Simulation summary

According to r2SCAN+rVV10 on rescaled r2SCAN geometries, O diffusing interstitially in Al3 Ti1 [I4/mmm] (remark: not checked against measurements) has an energy barrier to diffusion parallel to the (001) plane uncorrected for zero-point vibrations of 0.32 eV and a diffusion barrier in the (001) plane with r2SCAN zero-point correction of 0.32 eV. At the r²SCAN level, O diffusing interstitially in Ni2 Si1 [Pnma] (remark: not checked against measurements) shows an energy barrier to diffusion parallel to the (001) plane uncorrected for zero-point vibrations of 1.30 eV and a (001) in-plane migration barrier with zero-point correction of 1.30 eV. At the PBEsol on rescaled r2SCAN geometries level, O diffusing interstitially in Al1 Ti1 [P4/mmm] (remark: not checked against measurements; run without spin, though r2SCAN would give the crystal moments; a lower path may have been missed; reaching this path from the most stable site may cost more) shows an energy barrier to diffusion parallel to the (001) plane uncorrected for zero-point vibrations of 1.22 eV and a diffusion barrier in the (001) plane with r2SCAN zero-point correction of 1.19 eV. At the RPBE on rescaled r2SCAN geometries level, H diffusing interstitially in Al1 C1 V2 [P6_3/mmc] (remark: not checked against measurements) shows an energy barrier to diffusion parallel to the (001) plane uncorrected for zero-point vibrations of 0.35 eV and a diffusion barrier in the (001) plane with r2SCAN zero-point correction of 0.40 eV. According to RPBE on rescaled r2SCAN geometries, H diffusing interstitially in N1 Nb2 [P-31m] (remark: not checked against measurements; reaching this path from the most stable site may cost more) has an energy barrier to diffusion parallel to the (001) plane uncorrected for zero-point vibrations of 0.51 eV and a diffusion barrier in the (001) plane with r2SCAN zero-point correction of 0.58 eV. According to r2SCAN+rVV10 on rescaled r2SCAN geometries, Cl diffusing interstitially in N1 Ta2 [P-31m] (resting state: Cl_N + kicked-out N) (remark: not checked against measurements; the lowest interstitial has a host atom off its site, which may take a high barrier to reach; the small cell strains the saddle, raising its energy; reaching this path from the most stable site may cost more) has an energy barrier to diffusion parallel to the (001) plane uncorrected for zero-point vibrations of 0.56 eV and a diffusion barrier in the (001) plane with r2SCAN zero-point correction of 0.54 eV. At the PBEsol on rescaled r2SCAN geometries level, H diffusing interstitially in B2 Zr1 [P6/mmm] (remark: not checked against measurements) shows an energy barrier to diffusion parallel to the (001) plane uncorrected for zero-point vibrations of 0.49 eV and a diffusion barrier in the (001) plane with r2SCAN zero-point correction of 0.46 eV.